OH/H-terminated Ge(100)-(2×1) (one of each per dimer, all OH on the same side of the dimer row), surface Ge atom (bonded to 3 Ge, and to O of the adsorbate; 2.8 Å below the adsorbate-free surface's top heavy atom) beside reacted O3 (split into O (on Ge) and O2 (on Ge)), adsorbed at a surface density of 0.78 × 10¹⁴ per cm² | r²SCAN on r²SCAN+rVV10 geometries (remark: other products may be lower) | ground-state QTAIM charge of Ge: 0.65 e | atoms-in-molecules (AIM) charge on Ge with the core vacancy present and its charge counted: 0.42 e